SevenNet-0 (machine-learned potential) run on SnGeTi4O12 in C2 finished: lowest optical phonon at the zone centre (negative if imaginary) = 24.22 cm⁻¹
PBE run on antifluorite Rb2S in Fm-3m finished: lowest optical phonon at the zone centre (negative if imaginary) = 78.96 cm⁻¹
PBE run on YLuO3 in P3m1, P3m1 configuration, 17% heteroatomic pairs finished: density = 7.708 g/cm³, mean distance to the nearest neighbour = 2.260 Å, lattice constant a = 3.637 Å, lattice constant c = 17.59 Å
SevenNet-0 (machine-learned potential) run on Pd2GeSi in Pmn21, uniaxial strain ∥ [001]: +1.5% finished: energy relative to the unstrained cell = 0.702 meV/atom, uniaxial stress, positive in tension = 0.966 GPa
PET-OMat-S (machine-learned potential) run on HfTiS2Se2 in C2, in the unit cell of HfSnS2Se2 (remark: without LO-TO splitting) finished: highest zone-center phonon frequency = 383 cm-1
r2SCAN run on TaNb3As2P2 in Cm, -2% biaxial strain in the (001) plane finished: density of states within about 0.2 eV of the Fermi level = 0.148 states/eV per atom, energy relative to the unstrained cell = 13.09 meV/atom, mean in-plane stress, positive in tension = -6.258 GPa
PET-OMat-S (machine-learned potential) run on NaCs3BrICl2 in P4/mmm (remark: without LO-TO splitting) finished: highest zone-center phonon frequency = 114 cm-1
MEAM (force field) run on α-Ti in P63/mmc, uniaxial strain ∥ [1-100]: +1% finished: lowest optical phonon at the zone centre (negative if imaginary) = 170.7 cm⁻¹
PBE+D3(BJ) run on AlBNP in P-6m2, external pressure of 4 GPa finished: change in volume = -10.82 %
PET-OMat-S (machine-learned potential) run on TiW3CN3 in P3m1 (remark: without LO-TO splitting) finished: highest zone-center phonon frequency = 710 cm-1
PET-MAD-S 1.6 (machine-learned potential) run on Hf2SiN4 in I-42d finished: elastic constant C44 = 125.9 GPa, Poisson's ratio (Hill average) = 0.282, longitudinal speed of sound in a polycrystal = 6.171 km/s, transverse speed of sound in a polycrystal = 3.399 km/s, elastic Debye temperature = 490.1 K
PBEsol run on palladinite (PdO) finished: bulk modulus = 184 GPa